Simulation summary

According to rev-vdW-DF2, solid Ge2H6S (SMILES [GeH3][S][GeH3]) (molecular crystal, space group Pbcn, 8 formula units per primitive cell, hypothetical packing copied from the Si analogue) has a dens. of 2.324 g/cc, a shortest unit-cell edge of 8.059 Å, a second largest of the lattice parameters a, b and c of 8.812 Å, a largest lattice constant of 14.758 Å and a Γ-point frequency of the lowest optical branch of 25 cm-1.

At the r2SCAN+rVV10 level, ZrO₂, tetragonal, S.G. P42/nmc, cation sites 12.5% Y and 6.25% W (zero pressure, one Zr₂₆Y₄W₂O₆₄ SQS) (remark: the tetragonal cell is distorted, and is tetragonal only on average) shows a crystallographic density of 6.241 g/cc and an effective polar vibrational mode frequency of 245 cm-1.

According to r2SCAN+rVV10, HfO₂ in the tetragonal P42/nmc structure with Y replacing 6.25% of the cations, charge-balanced by vacancies on 1.56% of the O sites (0% biaxial strain relative to the polar phase's (001) plane, lowest-energy orientation for this phase, one Hf₃₀Y₂O₆₃ SQS cell) (remark: the tetragonal cell is distorted, and is tetragonal only on average) has a crystallographic density of 10.124 g/cc and an effective polar vibrational mode frequency of 203 cm-1.

According to rev-vdW-DF2, solid Sn(C6H10NS2)2(C4H9)2 (C6H10NS2 has SMILES S=C([S-])N1CCCCC1, C4H9 has SMILES [CH2-]CCC) (molecular crystal, space group C2/c, Z = 2 in the primitive cell) has a dens. of 1.420 g/cc and a unique-axis lattice constant of 6.741 Å.

At the rev-vdW-DF2 level, solid Ta(C5H15N2Si)2(C6F5N)Cl (C5H15N2Si has SMILES CN(C)[N-][Si](C)(C)C, C6F5N has SMILES [N-2]c1c(F)c(F)c(F)c(F)c1F) (molecular crystal, space group P21/c, Z = 4 in the primitive cell) shows a dens. of 1.713 g/cc and a unique-axis lattice constant of 7.838 Å.

According to r2SCAN+rVV10, P21/c Hf₀.₅Zr₀.₅O₂ with 12.5% of the cations replaced by Ga, charge-balanced by O vacancies at 3.12% site concentration (0% biaxial strain relative to the polar phase's (111) plane, lowest-energy orientation for this phase, one Hf₁₄Zr₁₄Ga₄O₆₂ SQS cell) (remark: the monoclinic phase is strongly distorted) has a crystallographic density of 7.519 g/cc and an effective polar vibrational mode frequency of 285 cm-1.

According to rev-vdW-DF2, solid Ga2(C4H10N2O2)(iPr)4 (C4H10N2O2 has SMILES CN([O-])CCN(C)[O-]) (molecular crystal, space group P-1, 2 formula units per primitive cell) has a dens. of 1.360 g/cc.

At the r2SCAN+rVV10 level, Si-doped polar orthorhombic (Pca2_1) ZrO₂ with Si on 6.25% of cation sites, the dopants filling adjacent cation planes normal to the polar phase's c axis in turn (Zr₃₀Si₂O₆₄ cell at its equilibrium lattice parameters) shows a crystallographic density of 5.856 g/cc and an effective polar vibrational mode frequency of 292 cm-1.

At the GGA-PBEsol level, randomly distributed Ti vacancies in titanium disilicide (Cmcm) (Ti-site fraction 9%, overall site fraction 3.0/100) shows a volumetric mass density of 4.01 g/cc and a volume change relative to the perfect crystal with the same number of lattice sites (uncertainty at least 0.5 percentage points) of -1.2 %.

According to r2SCAN+rVV10, the tetragonal P42/nmc phase of HfO₂ with 6.25% Ce on cation sites, the dopants filling neighbouring cation planes one after another, planes normal to the polar phase's b axis (Hf₃₀Ce₂O₆₄ cell at its equilibrium lattice parameters) has a crystallographic density of 10.346 g/cc and an effective polar vibrational mode frequency of 149 cm-1.

At the rev-vdW-DF2 level, solid Al2(C7H17N2O)2(Me)4 (C7H17N2O has SMILES CN(C)CC([O-])CN(C)C) (molecular crystal, space group P-1, 1 formula unit per primitive cell, hypothetical packing copied from the In analogue, an ordered model of a disordered crystal) shows a dens. of 1.130 g/cc.

At the r2SCAN+rVV10 level, AlN (wurtzite), La content 8.33% of cation sites ((0001) layer biaxially strained by +1%, one Al₄₄La₄N₄₈ quasirandom cell, no configurational averaging) shows a crystallographic density of 3.711 g/cc, an effective polar phonon wavenumber perpendicular to c of 577 cm-1 and an effective polar optical phonon frequency parallel to the c axis of 521 cm-1.

At the GGA-PBEsol level, a random distribution of interstitial nitrogen in metallic rhodium (Fm3̄m) (c = 2.9/100 per lattice site) shows a volumetric mass density of 12.5 g/cc and a volume change relative to the perfect crystal with the same number of lattice sites (uncertainty at least 0.5 percentage points) of 1.8 %.

At the r2SCAN+rVV10 level, wurtzite ZnO with 16.7% Li and 16.7% Al on the cation sublattice (zero pressure, one Zn₃₂Li₈Al₈O₄₈ SQS) shows a crystallographic density of 4.857 g/cc, an effective polar phonon wavenumber perpendicular to c of 406 cm-1 and an effective polar optical phonon frequency parallel to the c axis of 392 cm-1.

At the r2SCAN+rVV10 level, Hf₀.₅Zr₀.₅O₂ in the tetragonal P42/nmc structure with Lu replacing 12.5% of the cations, charge-balanced by vacancies on 3.12% of the O sites (zero pressure, one Hf₁₄Zr₁₄Lu₄O₆₂ SQS) shows a crystallographic density of 8.511 g/cc and an effective polar vibrational mode frequency of 250 cm-1.

At the GGA-PBEsol level, randomly distributed Ni vacancies in nickel monosilicide (Pnma) (Ni-site fraction 6%, overall site fraction 3.1/100) shows a volumetric mass density of 5.92 g/cc and a volume change relative to the perfect crystal with the same number of lattice sites (uncertainty at least 0.5 percentage points) of -1.5 %.

According to GGA-PBEsol, structurally amorphous Mo₆₅Al₃₅ (melt-and-quench method) (remark: a learned potential made the glass) has a mass-to-volume ratio m/V of 7.75 g/cc.

According to r2SCAN+rVV10, monoclinic (P21/c) HfO2 with Ti on 6.25% of the cation sites (clamped to the polar phase's (111) plane at -2% biaxial strain, in its own lowest orientation, one quasi-random Hf30Ti2O64 cell) (remark: the monoclinic phase is strongly distorted) has a crystallographic density of 9.916 g/cc and an effective polar vibrational mode frequency of 312 cm-1.

At the r2SCAN+rVV10 level, the P21/c monoclinic phase of HfO₂ with Sn dopants occupying 18.8% of cation sites (zero pressure, one Hf₂₆Sn₆O₆₄ SQS) shows a crystallographic density of 9.604 g/cc and an effective polar vibrational mode frequency of 331 cm-1.

According to r2SCAN+rVV10, wurtzite AlN with 6.25% Ca on the cation sublattice compensated by V_N on 2.08% of N sites (zero pressure, one Al₄₅Ca₃N₄₇ SQS) has a crystallographic density of 3.217 g/cc, an effective polar phonon wavenumber perpendicular to c of 634 cm-1 and an effective polar optical phonon frequency parallel to the c axis of 521 cm-1.

At the r2SCAN+rVV10 level, In-Ta co-doped m-ZrO₂ (P21/c), 12.5 cat% In and 12.5 cat% Ta (zero pressure, one Zr₂₄In₄Ta₄O₆₄ SQS) shows a crystallographic density of 6.570 g/cc and an effective polar vibrational mode frequency of 340 cm-1.

At the rev-vdW-DF2 level, solid Hf(C17H33N2Si2)(Me) (C17H33N2Si2 has SMILES CC(C)(C)[N-][Si](C)(C)c1cc[c-]([Si](C)(C)[N-]C(C)(C)C)c1) (hypothetical molecular crystal isostructural with its zirconium counterpart, space group P21/c, 4 formula units per primitive cell) shows a dens. of 1.566 g/cc and a unique-axis lattice constant of 13.828 Å.

At the rev-vdW-DF2 level, solid Zr(C13H19)(C7H7) (C13H19 has SMILES C=C(C)[CH-]C1=CCC2CC1C2(C)C, C7H7 has SMILES C1=CC=C[CH-]C=C1) (crystal of discrete molecules, P212121, 4 f.u. per primitive cell) shows a dens. of 1.447 g/cc, a shortest unit-cell edge of 7.998 Å, a second largest of the lattice parameters a, b and c of 11.028 Å and a largest lattice constant of 18.612 Å.

At the r2SCAN+rVV10 level, the P21/c monoclinic phase of Hf₀.₅Zr₀.₅O₂ with Sn dopants occupying 6.25% of cation sites (0% biaxial strain relative to the polar phase's (111) plane, lowest-energy orientation for this phase, one Hf₁₅Zr₁₅Sn₂O₆₄ SQS cell) (remark: the monoclinic phase is strongly distorted) shows a crystallographic density of 7.810 g/cc and an effective polar vibrational mode frequency of 285 cm-1.

At the rev-vdW-DF2 level, solid Os(tfac)2(CO)2 (disordered molecular solid treated as ordered, P1̄ symmetry, primitive cell of 2 formula units, packing assumed from the corresponding ruthenium compound) shows a dens. of 2.315 g/cc.

According to r2SCAN meta-GGA, amorphous Ta75Si25 (remark: not checked against measurements; a learned potential made the glass) has a density of 13.92 g/cm³ and a rough bulk modulus of 210 GPa.

According to r2SCAN+rVV10, Hf₀.₅Zr₀.₅O₂ in the tetragonal P42/nmc structure with Ca replacing 3.12% of the cations, charge-balanced by vacancies on 1.56% of the O sites (-1% biaxial strain relative to the polar phase's (001) plane, lowest-energy orientation for this phase, one Zr₁₆Hf₁₅CaO₆₃ SQS cell) has a crystallographic density of 8.136 g/cc and an effective polar vibrational mode frequency of 200 cm-1.

According to r2SCAN+rVV10, monoclinic Hf₀.₅Zr₀.₅O₂, space group P21/c (0% biaxial strain relative to the polar phase's (111) plane, lowest-energy orientation for this phase, one Hf₁₆Zr₁₆O₆₄ SQS cell) (remark: the monoclinic phase is strongly distorted) has a crystallographic density of 7.850 g/cc and an effective polar vibrational mode frequency of 286 cm-1.

According to r2SCAN+rVV10, t-phase (P42/nmc) Hf₀.₅Zr₀.₅O₂ with La and Si dopants on 12.5% and 6.25% of the cation sites and compensating vacancies on 3.12% of the O sublattice (zero pressure, one Hf₁₃Zr₁₃La₄Si₂O₆₂ SQS) (remark: the tetragonal cell is distorted, and is tetragonal only on average) has a crystallographic density of 7.670 g/cc and an effective polar vibrational mode frequency of 268 cm-1.

At the GGA-PBEsol level, structurally amorphous Ir₆₅N₃₅ (melt-and-quench method) (remark: some light atoms bonded to each other; partly a metal with trapped N2 molecules; its elements have begun to separate, so it may depend on the cell's size; not fully relaxed; a learned potential made the glass) shows a mass-to-volume ratio m/V of 14.8 g/cc.

According to r2SCAN+rVV10, P21/c HfO₂ with 12.5% of the cations replaced by Al, charge-balanced by O vacancies at 3.12% site concentration (-2% biaxial strain relative to the polar phase's (001) plane, lowest-energy orientation for this phase, one Hf₂₈Al₄O₆₂ SQS cell) has a crystallographic density of 9.721 g/cc and an effective polar vibrational mode frequency of 352 cm-1.

At the r2SCAN+rVV10 level, tetragonal (P42/nmc) HfO2 with Ba on 6.25% of the cation sites and compensating vacancies on 3.12% of the O sites (stress-free, one quasi-random Hf30Ba2O62 cell) (remark: the tetragonal cell is distorted, and is tetragonal only on average) shows a crystallographic density of 10.151 g/cc and an effective polar vibrational mode frequency of 260 cm-1.